Calculated properties

| Crystal | Space group | Case | Method | Remark | Result |
|---|---|---|---|---|---|
| amorphous GaZnO_x (Ga/Zn = 1/5) | - | H atom (neighbours Zn at 1.61 Å (which has 4 O), Zn at 1.62 Å (3 O); nearest O at 2.58 and 2.71 Å) at interstitial H (charge -1; as H on metal; nearest metals Zn at 1.6 Å, Zn at 1.6 Å, Zn at 2.8 Å, Zn at 2.9 Å and Zn at 3.2 Å) | DFT-r2SCAN | such values missed their lab check, which had only other elements; a learned potential made the glass; usually not the lowest form at this charge; includes a lasting rearrangement of the glass | ²H QCC (C_Q) 0.095 MHz; asymmetry parameter η of the electric field gradient tensor 0.19 |
| zinc blende GaN with Dy on 4.17% of the cation sites | - | stress-free, one quasi-random Ga46Dy2N48 cell | HSE06 on r²SCAN+rVV10 geometries | not checked against measurements; 4f levels left out | valence band top measured from that of the wurtzite phase, using anion alignment 0.01 eV; ΔCBM vs. wurtzite, anion alignment -0.18 eV |
| amorphous InGaO_x (In/Ga = 1/1) | - | O atom (bonded to 2 In and 1 Ga; 2.72 Å from the defect) at an O vacancy holding two H (charge +2; as one H on metal and a hydroxyl; the missing O was bonded to 2 In and 1 Ga; nearest metals Ga at 1.8 Å, In at 2.3 Å, In at 2.9 Å, In at 3.7 Å and Ga at 3.7 Å) | HSE06 on r²SCAN geometries | such values missed their lab check; a learned potential made the glass | oxygen-17 quadrupolar coupling C_Q 3.87 MHz |
| zincblende gallium monophosphide | F-43m | S dopant on a P site complexed with a S dopant on a P site, charge +1, spin 1/2, about C2v symmetry, nucleus: P with 4 Ga at 2.35 to 2.39 Å, 2.39 Å from the atom with the most spin, mean of 2 alike | DFT-HSE06 | this charge is never the stable one; the isotropic part lacks core polarization | smallest-magnitude principal value of the ³¹P hyperfine tensor 118 MHz; ³¹P hyperfine parameter A_yy (principal value of intermediate magnitude) 120 MHz; strongest principal phosphorus-31 hyperfine coupling 173 MHz |
| a-InGaZnO (In:Ga:Zn = 1:4:1) | - | O atom (bonded to 3 Ga; 3.66 Å from the defect) at an O vacancy holding two H (charge +2; as one H on metal and a hydroxyl; the missing O was bonded to 3 Ga and 1 Zn; nearest metals Ga at 1.8 Å, Ga at 2.0 Å, Ga at 2.4 Å, Zn at 2.7 Å and Ga at 3.5 Å) | HSE06 on r²SCAN geometries | such values missed their lab check; a learned potential made the glass | oxygen-17 quadrupolar coupling C_Q 4.98 MHz |
| ordered In0.25Al0.75P | P-43m | Na dopant on an Al site, alloy with an ordered atomic arrangement | DD-RSH-CAM | a charge may not be stable | most positive thermodynamically stable charge state 4 e |
| NH2/NH-terminated β-Si3N4(0001) (6.0 and 6.0 nm⁻², respectively) | - | reaction B-N-H* + AlMe3 → B-N-AlMe2* + CH4 (next cycle's ligand exchange; following N-H* + BCl3 → N-BCl2* + HCl and then N-BCl2* + NH3 → N-BCl(NH2)* + HCl and then N-BCl(NH2)* + NH3 → N-B(NH2)2* + HCl; the grafted B is bonded to one NH of the surface), calculated in a cell of 1.50 square nanometers | r²SCAN+rVV10 | - | pre-reaction HOMO level of the slab relative to E_vac -4.30 eV; E_LUMO − E_vac of the slab before reaction -0.56 eV; change in outward dipole moment per cell from the initial surface to the transition state -0.29 e Å |
| wurtzite aluminium nitride | P6_3mc | B dopant on an Al site complexed with a Mg dopant on an Al site, charge +1, Cs symmetry, local vibrational mode: the 2nd highest of 2 | DFT-r2SCAN | may lie within the host's longitudinal optical band | harmonic vibrational frequency 937 1/cm; harmonic LVM frequency for ¹⁰B instead of ¹¹B at the defect B site 962 1/cm |
| reaction Rh(acac)(cod)* → Rh(cyclo[CH2CH2CHCHCH2CHCHCH])(acac)* + H* on Rh(111) precovered with 7.6 O per nm² | - | 1.57 nm² cell, acac: acetylacetonate, cod: 1,5-cyclooctadiene | harmonic transition-state theory on optB88-vdW//rev-vdW-DF2 | the same calculation in rev-vdW-DF2 missed its lab check on clean surfaces' barriers; the layer has a lower arrangement that the search missed; the layer rearranges into a higher form than its reference, and a lower one may exist; the search may have missed a lower arrangement of the layer; may be too fast, as any rise to the separated fragments isn't counted | log₁₀ of the reaction probability per gas-surface collision at 300 °C, without blocking by the layer -3.8 |
| hydroxyl-terminated α-Al2O3(0001) (15.3 μ-OH/nm²) | - | band of the O-H stretch of hydrogen-bonded OH bonded to two Al and Hf (the lower in wavenumber of 2 such; one mode per cell) at the reacting site after the step O-H* + Hf(OMe)4 → O-Hf(OMe)3* + MeOH, cell covering 1.4 square nanometres | rev-vdW-DF2 | the product may have lower forms | mean internuclear distance r of the bonds taking part in the stretch 0.984 angstrom |
| reaction Zr(N(CH3)2)3Cp(g) + 9/2 SiH2Cl2(g) → ZrSi2(s) + 3 CH3NCH2(g) + 5/2 SiCl2(g) + 5/2 C2H4(g) + 3/2 H2(g) + 4 HCl(g) | - | - | r²SCAN+rVV10//rev-vdW-DF2 | this method missed its lab check, putting depositions too far uphill | E_elec(products) − E_elec(reactants) 11.86 eV; ΔG at 200 °C with each gas at 1 bar 5.86 eV; ΔG at 300 °C with each gas at 1 bar 4.70 eV; ΔG at 400 °C with each gas at 1 bar 3.55 eV |
| amorphous InZnO_x (In/Zn = 1/5) | - | In atom (bonded to 6 O; 3.60 Å from the defect) at an O vacancy holding one H (charge +1; as H on metal; the missing O was bonded to 4 Zn; nearest metals Zn at 1.9 Å, Zn at 2.0 Å, Zn at 2.0 Å, Zn at 2.6 Å and In at 3.0 Å) | DFT-r2SCAN | such values missed their lab check, which had only other elements; a learned potential made the glass | C_Q(¹¹⁵In) -101 MHz; asymmetry parameter η of the electric field gradient tensor 0.87 |
| excess nitrogen atom in a-Al60Ti40 | - | in one cell, at the highest saddle of the easiest endless path, with nearby atoms Al 1.86, Al 1.92, Ti 1.97, Ti 2.00, Ti 2.49 Å away, without zero-point energy | DFT-r2SCAN | not checked against measurements; for H in metallic glasses such barriers are mostly above the measured ones; a learned potential made the glass | overall activation barrier per atom for permeation from N2 in the gas phase -0.91 eV; activation energy for diffusion 2.16 eV |
| alpha-cristobalite SiO2 (101) surface carrying 4.9 × 10¹⁴ single silanols/cm² | - | band of the O-H stretch of hydrogen-bonded OH bonded to Si (one mode per cell) at the reacting site after the step Hf-O-H* + Ti(OMe)4 → Hf-O-Ti(OMe)3* + MeOH (earlier: HfCl4 binds at O-H and loses Cl as HCl, then H2O replaces the grafted group's Cl with OH, releasing HCl (three times)), cell covering 1.6 square nanometres | DFT-PBEsol | not checked against measurements; the product may have lower forms; rough, from few k-points | infrared intensity per cell, sum of the two in-plane polarizations 2400 km/mol |
| Hf0.5Zr0.5O2 with the monoclinic P21/c structure, Ho acceptors on 12.5% of the cation sublattice, O-site vacancies (3.12%) providing charge compensation | - | relaxed lattice parameters and positions (zero stress), one Hf14Zr14Ho4O62 SQS, no configurational averaging | DFT-PBEsol | not checked against measurements | tr(ε_∞)/3 4.97 |
| aqueous oxidation of the Si-Sb bond of SiH2(OH)-SbH2 (a cluster model of antimony-doped silicon) by H2O2 with NH3 | - | multi-step oxidation pathway, 3 extra explicit waters, 1 mol L⁻¹ pre-associated etchant | LC-ωPBE-D3(BJ)/SMD//B3LYP-D4 | this method missed its lab check | free energy of activation ΔG_act (25 °C, max. rise from reactants or any prior minimum) 50.5 kJ/mol; per-bond log10 TST rate (rate in s⁻¹) for 1 M preassociated etchant at T = 25 °C 3.9 |
| polar orthorhombic (Pca21) ZrO2 with Si on 3.12% of the cation sites and Ti on 3.12% of the cation sites | - | stress-free, one quasi-random Zr30SiTiO64 cell | DFT (LDA) | not checked against measurements; the polar phase is strongly distorted | tr(ε_∞)/3 5.48 |
| bare Pt(111) | - | surface Pt atom (bonded to 9 Pt, and to F of the adsorbate; 0.1 Å above the adsorbate-free surface's top heavy atom; one of 2 alike) beside reacted NF3 (split into FN (on Pt) and 2 × F (on Pt)), coverage 0.94 per nm² | RPBE ΔSCF on r²SCAN+rVV10 geometries | its lab check passed, but had no case like this; other products may be lower | Pt 4f7/2 binding energy (referenced to the Fermi level, calibrated to one measured line) 71.43 eV; ΔBE(Pt 4f7/2) vs. the substrate peak 0.36 eV |
| the reaction CHCC* → CCC* + H* on Al/Cu-terminated θ-CuAl2(101) | - | - | rev-vdW-DF2 | this method missed its lab check; the surface itself rearranges | reaction barrier measured from the adsorbed reactant 1.65 eV |
| a-InGaZnO (In:Ga:Zn = 3:1:2) | - | hydroxyl's O at interstitial H (charge +1) | r²SCAN ΔSCF | a learned potential made the glass; without the cell's charged background, about 0.2 eV higher per unit of positive charge; some sites aren't minima in HSE06; some sites include a lasting rearrangement of the glass | mean O 1s core-level binding-energy shift over 29 sites (relative to the O mean in the defect-free film) 1.47 eV; O 1s core-level binding energy shift relative to the O average in the defect-free film (minimum over 29 sites) 0.76 eV; XPS binding-energy shift of O 1s from the oxygen average in the defect-free film (highest value among 29 sites) 2.06 eV; O 1s core-level binding energy shift relative to the O average in the defect-free film, averaged over the 9 sites bonded to 2 In and 1 Zn 1.53 eV; average O 1s binding energy shift of the 6 O atoms coordinated by 3 In, with respect to the O average in the defect-free film 1.54 eV |
| Al at the coincidence interface of Mo(110) with N-terminated WC-type TaN(0001) | - | one solute atom per 1.05 nm², matched at 15:14 surface cells, rotated by 0.4°, TaN strained by 1.4% and -0.7% | RPBE | the same calculation in r2SCAN missed its lab check; an idealized interface, with no sites tried inside the TaN; the fracture surfaces are metastable | Δ(2γ_int) per solute atom in the Rice-Wang model, solute on the TaN fracture surface (negative = embrittling) -0.96 eV |
| O-vacancy defect near the HfO2(100) (orthorhombic)/Al2O3 (amorphous) interface | - | interface 2, 0.1 Å deep in orthorhombic HfO2, 1 bonds to Al and 2 to Hf | DFT-HSE06 | one site in one model | total spin magnetic moment (q = +1) 1 μ_B; min. Al-Hf distance across vacancy (charge state +1) 3.24 angstrom; largest Hirshfeld atomic magnetic moment, on Hf, in charge state +1 0.23 μ_B |
| molybdenum monocarbide | P-6m2 | Pt solute, chemical potentials bounded by the elemental phases or spontaneous vacancy formation, competing compounds not considered | RPBE on r²SCAN geometries | not checked against measurements | activation energy for interstitial diffusion at equilibrium under Mo-rich conditions, referenced to the most stable site 8.39 eV; activation energy for interstitial diffusion at equilibrium under C-rich conditions, referenced to the most stable site 8.76 eV |
| Hf(HCl)Cp2NCl adsorbed on Hf/N-terminated HfN(100) | - | - | rev-vdW-DF2 | some starts fell apart, so it may be short-lived | longest Hf–Cl bond in the adsorbed species 3.06 angstrom; r(Cl–H) within the adsorbate 1.37 angstrom; r(Hf–N) within the adsorbate 1.88 angstrom |